DFT results

When MgTiGe3O9 (R-3) is calculated with r²SCAN, the V/N is 9.6 Å³ per atom.
When lanthana (La2O3) (P21/m) is calculated with r²SCAN, the weighted surface energy of the Wulff shape is 0.49 J m⁻², the Wulff area fraction of the main facet family is 52 %, the flatness of the Wulff polyhedron is 2.45, the elongation of the equilibrium morphology is 1.05, the Wulff crystal sphericity is 0.76 and the ΔE_f (5 nm particle) is -3.494 eV per atom.
We ran HSE on GaZrAsO6 (P312) and found that its computed energy gap is 4.93 eV.
We ran HSE06+D3 on ordered ZnSe0.2S0.8 (R3m) and found that its V/N is 19.8 Å³ per atom.
When a (021)-oriented surface of Ni9Co2O12 (C2/m) is calculated with r2SCAN+U, the surface energy σ is 1.81 J m⁻².
We ran band alignment in G0W0 (on r2SCAN's bands) on a (221)-oriented surface of RbB5C (P4/m) and found that its G0W0 ionization potential is 4.42 eV and its depth of the G0W0 conduction band minimum below the vacuum level at the most stable surface is 2.19 eV.
When a (010)-oriented surface of zirconium monoarsenide (ZrAs) (Cmcm) is calculated with r²SCAN, the electron work function is 3.92 eV.
We ran r²SCAN on PbCu4Au3O12 (Cmmm) and found that its largest atom-resolved magnetic moment is 0.81 μB, its spontaneous magnetization is 0.00 T, its Fermi-level spin polarization magnitude is 0.00 % and its magnetic energy difference ΔE = E_other − E_FM (lowest-energy other order) is -22 meV per magnetic atom.